First-principles data

r²SCAN+U predicts that K2BaFeO4 (I-4) has an electron effective mass m* of 6.00 m₀.
r²SCAN+rVV10 predicts that InYTl2Br6 (R3) has an electron effective mass m* of 1.60 m₀.
r²SCAN+rVV10 gives Tl2K2P2S6 (C2/m) an electron effective mass m* of 0.72 m₀.
r2SCAN predicts that RbYSe2O8 (P-3m1) has an electron effective mass m* of 0.60 m₀.